## GaB3NPAs2 [Cm]
DFT (PBEsol) results
lowest optical phonon at the zone centre (negative if imaginary): 157.3 cm⁻¹
onset of strong absorption (10 per μm): 2.519 eV
reflectance at 589 nm: 34.15 %
refractive index at 589 nm: 3.797
extinction coefficient at 589 nm: 0.230
refractive index at 193 nm: 2.179

## hexagonal TaGe [P63/mmc]
DFT (r2SCAN) results
lowest optical phonon at the zone centre (negative if imaginary): 43.63 cm⁻¹

## tetragonal Ta2CoZn [P4/mmm]
DFT (PBEsol) results
lowest optical phonon at the zone centre (negative if imaginary): 100.4 cm⁻¹

## orthorhombic ordered SrMn2Sn0.5Si1.5 [Amm2]
PET-OMat-S (machine-learned potential) results
lowest optical phonon at the zone centre (negative if imaginary): 83.29 cm⁻¹